Q: What does PBE+U give for orthorhombic In₄EuNa₂ (space group Cmcm, no. 63)?
A: The enthalpy of formation is -0.20 eV atom⁻¹.

Q: What does PBEsol give for InGaSbP (space group R3m) (remark: doubtful)?
A: The enthalpy of formation is -0.08 eV atom⁻¹.

Task: estimate the r2SCAN result for hexagonal TaMoS₄ (space group P6̄m2, no. 187) (remark: doubtful: it includes the strain energy of another functional's geometry).
Answer: enthalpy of formation -1.10 eV atom⁻¹

Task: estimate the LDA result for rhombohedral HfTi₂SrO₆ (space group R32, no. 155) (remark: doubtful: it includes the strain energy of another functional's geometry).
Answer: enthalpy of formation -3.30 eV atom⁻¹

Task: estimate the PET-OMAD-S (machine-learned potential) result for monoclinic ordered W₀.₂₅Mo₀.₇₅N (space group C2/m, no. 12).
Answer: enthalpy of formation -0.57 eV atom⁻¹

Q: What does PBE give for rhombohedral Ga₂Co₃Mn₃ (space group R3̄m, no. 166) (remark: doubtful)?
A: The enthalpy of formation is -0.14 eV atom⁻¹.

Task: estimate the PBEsol result for cubic Zr₃N₄ (zirconium(IV) nitride) (space group I4̄3d, no. 220).
Answer: enthalpy of formation -1.46 eV atom⁻¹

Q: What does r2SCAN give for monoclinic Al₃GaIn₂N₃As₃ (space group Cm, no. 8)?
A: The enthalpy of formation is -0.41 eV atom⁻¹.

Task: estimate the PET-OMAD-S (machine-learned potential) result for Cd2ZnS2Se (space group P3m1).
Answer: enthalpy of formation -0.63 eV atom⁻¹

Q: What does r2SCAN give for tetragonal Cd₂K₄CS₂ (space group P4/mmm, no. 123)?
A: The enthalpy of formation is -0.10 eV atom⁻¹.

Task: estimate the PBEsol result for rhombohedral MoZr₄N₅ (space group R3̄m, no. 166).
Answer: enthalpy of formation -1.63 eV atom⁻¹

Q: What does MS2 give for trigonal Mo₃WSeTe₇ (space group P3m1, no. 156) (remark: doubtful: it includes the strain energy of another functional's geometry)?
A: The enthalpy of formation is -0.30 eV atom⁻¹.